Computed values

We ran r2SCAN on HSE06 geometries on the tungsten-vacancy pair (W_Hf–v_O) in monoclinic hafnium dioxide (P21/c) (q = +1, S = 1/2, 4-fold coordinated O site with a mean Hf–O distance of 2.20 Å, approximate C1 symmetry) and found that its integrated spin density summed over all Hf sites is -0.01 electrons, its integrated spin density summed over all O sites is 0.20 electrons and its integrated spin density summed over all W sites is 0.81 electrons.